Formula  Space group  System  Theory  Cell volume per atom [Å³ per atom]
rock salt barium monoxide  Fm-3m, No. 225  P = 2 GPa  TPSS  20.8
Li3O4Rh  Cmmm, No. 65  -  revPBE0  9.0
Rb2CuAuC4  Pmmm  at 1 GPa  MACE-MPA-0 (machine-learned potential)  24.0
In2Ga3N3Bi2  R3m  -  PET-MAD-S 1.6 (machine-learned potential)  19.6